Computed values

near-interfacial H_i defect in the a-HfO2/single-layer WS2 heterostructure, 0.4 Å inside 1L WS2 from interface #2, 1 O neighbours at charge +1, 1 Hf neighbours at charge -1 | HSE06+D3(BJ) (remark: one site in one model; this method missed its lab check) | isotropic HFCC (183W) of the atom with the largest spin population, charge state 0: 40.4 MHz
a Se vacancy near the interface of amorphous Al2O3 on monolayer WSe2, 1.6 Å into the monolayer WSe2 from interface 1, at a site bonded to 3 W | HSE06+D3(BJ) (remark: one site in one model; this method missed its lab check) | isotropic HFCC (183W) of the atom with the largest spin population, charge state -1: -18.1 MHz